crystal  symmetry  method  remark  mixing energy relative to CdZn2SeTe2 and MgZn2SeTe2 in the I-4m2 structure [meV/atom]
MgCdZn4Se2Te4  C222, orthorhombic  optB86b-vdW  doubtful: it includes the strain energy of another functional's geometry  -0.483